1. rhodium iridium antimonide Rh2IrSb (I4/mmm): HISS theoretical energy band gap 0.0 eV
2. Mo3WS4Se4 (P1): rVV10 theoretical energy band gap 0.8 eV
3. mercury tin selenide HgSnSe (Cmme), (001) plane strained biaxially by +2%: HSE06 hybrid DFT theoretical energy band gap 0.0 eV
4. Ca2La2Ru (P4/mmm): PBEsol+DMFT theoretical energy band gap 0.0 eV
5. stannite copper cadmium tin sulfide: LMBJ theoretical energy band gap 0.6 eV; vs measured: band gap = 1.24 eV (stannite, 300 K, direct, average or recommended value)
6. cesium potassium silver oxide CsKAg2O4 (C2), (001) plane strained biaxially by -1%: HSE06 hybrid DFT theoretical energy band gap 2.8 eV
7. Mn2CoZn (P4mm), at 2.5 GPa: HSE06 hybrid DFT theoretical energy band gap 0.0 eV
8. BaAuAgSnGe (C2): HSEsol theoretical energy band gap 0.0 eV